First-principles data

| Crystal | Space group | System | Theory | Remark | Result |
|---|---|---|---|---|---|
| BaTiMnAs2O | Pmmm | - | r²SCAN | - | unit cell dimension a 3.969 Å; cell parameter along the b axis 4.181 Å; lattice parameter c 7.152 Å; calculated density 5.680 g/cm³; average nearest-neighbor distance 2.457 Å |
| HfNbCN | P4/mmm | - | r²SCAN | without LO-TO splitting | highest phonon wavenumber at q = 0 (without LO–TO splitting) 568 1/cm |
| beryllium zinc telluride BeZn3Te4 | I-42m | under biaxial strain of -2% in the (001) plane | WC | - | calculated direct band gap 1.813 eV |
| VMoC | P31m | - | MS1 | doubtful: it includes the strain energy of another functional's geometry | ΔHf -0.3 eV/atom |
| Ti2AuZn | I4/mmm | - | GGA-PBEsol | - | ΔHf -0.3 eV/atom |
| bismuth tantalum oxide BiTaO4 | P2/c | - | MACE-MPA-0 (machine-learned potential) | - | ΔHf -2.4 eV/atom |
| niobium rhodium germanide NbRhGe | F-43m | uniaxial strain ε = +1% along [110] | MACE-MPA-0 (machine-learned potential) | - | mean atomic volume 18 Å³/atom |
| gold indium tin antimonide Au2In2SnSb | P-4m2 | - | HISS | - | mean atomic volume 25 Å³/atom |